First-principles data

Calculations on InGa3Sb2As2 (R3m) with PBEsol+D3(BJ) (remark: doubtful: it includes the strain energy of another functional's geometry) yield a formation energy per atom of -0.1 eV atom⁻¹.
With PBEsol+DMFT, we obtain for NbTaSc2O8 (P2, #3) a maximum PM-phase persistent d-shell moment of 0.000 Bohr magnetons and a max. d-shell μ_inst of 1.353 Bohr magnetons.
Calculations on Ca4TeSI2 (P2/m) with PET-OMat-S (machine-learned potential) yield a G_VRH of 16.80 GPa, an aggregate Young's modulus Y (VRH) of 42.12 GPa, an isotropic Poisson ratio (VRH) of 0.254, a longitudinal sound velocity v_l (polycrystalline) of 3.623 km/s, a v_t (polycrystal) of 2.081 km/s and a Debye temperature (elastic) of 219.8 K.
Calculations on KNaMg2Sn4O10F2 (C2/m) with HSE yield a calculated E_g of 3.7 eV.